{"formula": "15R-SiC", "case": "shear strain of +1.5% between the [11-20] and [1-100] directions", "xc": "GFN1-xTB (tight binding)", "hole eff. mass (directional harmonic avg.) [mₑ]": 1.043, "strain energy [meV/atom]": 1.088, "tangential stress [GPa]": 2.060, "lab value": "unstrained SiC (alpha, wurtzite, P63mc): hole mass 1 m_e (300 K)"}
{"formula": "C3H20N4Se10", "sg": "Fmm2", "xc": "r²SCAN+D3(BJ)", "remark": "doubtful", "hole eff. mass (directional harmonic avg.) [mₑ]": 2.729}
{"formula": "O1-NiO2", "sg": "P-3m1", "case": "+3% uniaxial strain along [0001], other dimensions held", "xc": "mTASK", "hole eff. mass (directional harmonic avg.) [mₑ]": 3.116}
{"formula": "triclinic C10H10I2CdN6O2", "sg": "P-1", "xc": "rVV10", "hole eff. mass (directional harmonic avg.) [mₑ]": 0.827, "shear modulus (VRH average) [GPa]": 5.26, "VRH Young's modulus [GPa]": 14.17, "Poisson's ratio ν_H in the Hill approximation": 0.346}
{"formula": "tetragonal SrAg2S2", "sg": "I41/amd", "case": "ε_[100] = -0.75%, uniaxial", "xc": "DFT-r2SCAN", "hole eff. mass (directional harmonic avg.) [mₑ]": 0.503, "strain energy [meV/atom]": 0.287, "applied uniaxial stress (σ > 0 for tension) [GPa]": -0.451}
{"formula": "Sr2CaNP", "sg": "Imma", "xc": "TASK", "hole eff. mass (directional harmonic avg.) [mₑ]": 0.547}
{"formula": "triclinic As2SnTeSe4", "sg": "P1", "case": "constrained to the Sb2SnTeSe4 lattice", "xc": "DFT-r2SCAN", "remark": "doubtful", "hole eff. mass (directional harmonic avg.) [mₑ]": 0.840}
{"formula": "C20H14S2", "sg": "P21/c", "xc": "TASK", "hole eff. mass (directional harmonic avg.) [mₑ]": 3.234}
{"formula": "Sr2Ca2Sb2Se", "sg": "I4/mmm", "xc": "DFT-r2SCAN", "hole eff. mass (directional harmonic avg.) [mₑ]": 0.378}
{"formula": "orthorhombic Zn2HgSSe2", "sg": "Cmc21", "xc": "DFT-r2SCAN", "hole eff. mass (directional harmonic avg.) [mₑ]": 0.278}
{"formula": "monoclinic Rb2SrSn2S4", "sg": "C2/m", "case": "(001)-plane biaxial strain: +2%", "xc": "DFT-r2SCAN", "remark": "doubtful", "hole eff. mass (directional harmonic avg.) [mₑ]": 0.617}
{"formula": "orthorhombic MgHg2Zn3Te6", "sg": "Pmm2", "xc": "PBEsol+D3", "hole eff. mass (directional harmonic avg.) [mₑ]": 0.171}
{"formula": "tetragonal Ti2RuNiBi2", "sg": "I-42d", "case": "(001)-plane biaxial strain: +1.6%", "xc": "DFT-PBEsol", "remark": "doubtful: the gap is so narrow that the bands may be inverted", "hole eff. mass (directional harmonic avg.) [mₑ]": 0.696}
{"formula": "Pt3Nb2S8", "sg": "P-3m1", "xc": "DFT (LDA)", "remark": "doubtful", "hole eff. mass (directional harmonic avg.) [mₑ]": 1.856}
{"formula": "monoclinic CCl3F3Sn", "sg": "C2/m", "xc": "rVV10", "hole eff. mass (directional harmonic avg.) [mₑ]": 2.912}
{"formula": "trigonal Zr3Pt2NiGe3", "sg": "P3m1", "case": "+1% biaxial strain in (11-20), no Poisson relaxation", "xc": "DFT-r2SCAN", "hole eff. mass (directional harmonic avg.) [mₑ]": 0.469, "strain energy [meV/atom]": 4.043, "mean biaxial stress (tension positive) [GPa]": 3.381}